Calculated properties

Measurements on WO3 (P21/c) find an electronic permittivity of 5 (300 K). At the r²SCAN+U level, gamma-WO₃ shows an electronic permittivity of 5.24, a lowest optical vibration at Γ of 35 cm⁻¹, a highest vibration at Γ, with the longitudinal shift of 1075 cm⁻¹, a lowest polar vibration of 72 cm⁻¹ and a static birefringence of 10.55.
At the r²SCANh level, MgGa(CN₂)₂(OH) (P1, #1) shows an electronic permittivity of 2.95, a lowest optical vibration at Γ of 54 cm⁻¹ and a highest vibration at Γ, with the longitudinal shift of 3853 cm⁻¹.
When TiO2 (rutile, P42/mnm) is measured, the electronic permittivity is 7.37 (weighted mean over directions). At the hybrid DFT (HSE06) level, baddeleyite-type TiO2 (P21/c) shows an electronic permittivity of 6.06, a lowest optical vibration at Γ of 137 cm⁻¹ and a highest vibration at Γ, with the longitudinal shift of 876 cm⁻¹.
According to DFT (r2SCAN), CdTi2O5 (Cmcm) has an electronic permittivity of 5.59, a lowest optical vibration at Γ of 88 cm⁻¹, a highest vibration at Γ, with the longitudinal shift of 839 cm⁻¹, a mean frequency of the polar vibrations of 201 cm⁻¹ and a least principal static permittivity of 25.4.